Computed values

Compound; Space group; Case; Theory; Remark; Result
InGaZnO4; P2/m; Sn on Ga's site next to interstitial F, an ordered alloy; HSE06; -; "charge-state transition level (+/0) referenced to the VBM 0.59 eV; charge-state transition level (+/0) under the CBM 2.39 eV"
Y4AuTe3; Cmmm; (110) surface, ending in half a plane of Te over 2 Y; r²SCAN+rVV10; -; half the trace of the surface stress tensor (tensile positive) 0.1 N/m
zircon-type ZrSiO4; -; Zr(i) defect; HSE06; -; "charge-state transition level (4+/3+) referenced to the VBM 3.01 eV; charge-state transition level (4+/3+) under the CBM 3.43 eV; charge-state transition level (3+/2+) referenced to the VBM 3.73 eV; charge-state transition level (3+/2+) under the CBM 2.72 eV; charge-state transition level (2+/+) referenced to the VBM 4.75 eV; charge-state transition level (2+/+) under the CBM 1.69 eV"
(111)-oriented Ca2HfN4Sn surface; P2/m, No. 10; top layer 2 N, then Ca2HfSn; r2SCAN; -; outward displacement of the outermost N atoms relative to the slab centre -0.06 Å
zinc-blende Si0.5Ge0.5; F-43m, No. 216; Ga(Si)–H(i) pair, ordered alloy structure; r2SCAN; -; charge-state transition level (0/2−) referenced to the VBM 0.83 eV
Hf5CN4; R-3m; (10-11) surface, ending in half a plane of Hf over N, Hf, N, Hf and C; r2SCAN; -; work function φ 3.69 eV
monoclinic zirconium(IV) oxide; P21/c, No. 14; Vac(O)–Vac(Zr) pair; r2SCAN; "the host may rearrange around v_O–v_Zr(+2); a lower state of v_O–v_Zr(+2) may be missing; the host may rearrange around v_O–v_Zr(+1)"; charge-state transition level (2+/+) referenced to the VBM 0.20 eV
P2S7; P21/c; (100) surface, ending in S over S, P, S, S and S, from the bulk band edges; r²SCAN+rVV10; -; EA 4.27 eV
Sr2Cu3O4Br2; I4/mmm; (001) surface, ending in half a plane of Br over Sr; r2SCAN; -; Cu magnetic moment (topmost sites, within atomic spheres) 0.57 μ_B
CrSeI; Cmcm; -; r²SCAN+rVV10; -; "E_above_hull 21 meV atom⁻¹; cohesive energy 3.36 eV per atom; mass per unit volume 4.86 g/cm^3; spin-orbit-corrected formation energy per atom -0.721 eV per atom"
As2O6Sr; P-31m, No. 162; F(O) defect, under the most favorable growth conditions for the defect; r²SCAN with HSE06 band edges; further charges may be stable; defect formation enthalpy with the Fermi energy at midgap 0.45 eV
2H-moly disulfide; P63/mmc, No. 194; H(i) defect; HSE06; -; "charge-state transition level (+/0) referenced to the VBM 0.95 eV; charge-state transition level (+/0) under the CBM 0.49 eV; charge-state transition level (0/−) referenced to the VBM 1.19 eV; charge-state transition level (0/−) under the CBM 0.25 eV"